formula	symmetry	case	theory	remark	result
α-quartz SiO2(0001) (9.7 geminal silanols nm⁻²)	-	band of the O-H stretch of hydrogen-bonded OH bonded to Si (the lower in wavenumber of 2 such; one mode per cell) at the reacting site after the step O-H* + SiMe3(NMe2) → O-SiMe3* + HNMe2, 1.4 nm² cell	DFT (PBEsol)	not checked against measurements; the product may have lower forms	infrared band strength per cell for out-of-plane polarisation 4.0 km/mol
near-interface In vacancy at Al2O3 on In-terminated InP(001)	-	3.5 Å into the InP from interface 1, the upper cation-terminated (001) face of InP against Al2O3, at a site bonded to 4 P	r2SCAN meta-GGA	one site in one model; one charge is only metastable; the defect moves or rebonds away from this site; includes a wider rearrangement of the stack; the same calculation in HSE06 missed its lab check	thermodynamic charge transition level ε(0/-1) referenced to the InP valence band maximum 1.18 eV
ZnMgO2	Pmc2_1, #26	Li_Mg center, an ordered alloy	r2SCAN meta-GGA	-	no. of unpaired e⁻ (charge 0) 1; no. of unpaired e⁻ (charge -1) 0.0
amorphous SiO2 capacitor with TaN(001) electrodes and 4.0 excess O atoms per nm²	-	Si atom (bonded to 3 O at 1.63 to 1.65 Å and 1 N at 1.69 Å; bonded to the added N; 2.9 Å into the amorphous SiO2 from the electrode's outer plane) at interstitial N (2.0 Å into the amorphous SiO2 from the electrode's outer plane) in a stack	LAK ΔSCF on r²SCAN geometries	atoms' shifts narrowly missed their lab check; one small model of the interface; atoms move off their sites; the oxide's binding energies are probably too high	Si 2p BE (vs. E_F, calibrated to one measured line) 102.15 eV
gas-phase reaction SiHI2CH3 + HI → SiHI3 + CH4	-	-	PW6B95-D3(BJ)//ωB97X-D3(BJ)	the same calculation in ωB97M-V missed its lab check on activation energies	Δ‡H at 298 K (singlet PES, referenced to separated reactants) 175.6 kJ/mol
amorphous In-Ga-Zn oxide (In:Ga:Zn = 2:3:1)	-	In atom (neighbours O at 2.05, 2.07, 2.09 and 2.11 Å; nearest metal Zn at 2.83 Å; 2.69 Å from the defect) at interstitial H (charge +1; as a hydroxyl; nearest metals Ga at 2.3 Å, In at 2.6 Å, In at 2.7 Å, In at 2.9 Å and In at 2.9 Å)	LAK ΔSCF on r²SCAN geometries	not checked against measurements; a learned potential made the glass; without the cell's charged background, about 0.2 eV higher per unit of positive charge	ΔE_B(In 3d) with respect to the pristine-film In average 0.08 eV
fluorinated (-111) surface of monoclinic HfO2 with 18.3 F atoms per nm²	-	surface Hf atom (bonded to 4 F and 4 O; 2.2 Å below the adsorbate-free surface's top heavy atom) beside intact adsorbed ClF3, coverage 0.76 per nm²	r²SCAN+rVV10	the surface is metastable, as it has a lower form; partly dissociated, with a bond stretched by over 18%; a bond of the surface opens	minimum Hf–F bond length 1.88 Å; largest bond length d(Hf–F) 2.23 Å; minimum Hf–O bond length 2.09 Å; largest bond length d(Hf–O) 2.45 Å
amorphous gallium-zinc oxide (5:1 Ga:Zn)	-	O atom (bonded to 2 Ga and 1 Zn at 1.86 to 1.95 Å), defect-free, quenched sample 3	LAK on r²SCAN geometries	such values missed their lab check; a learned potential made the glass	¹⁷O C_Q 3.37 MHz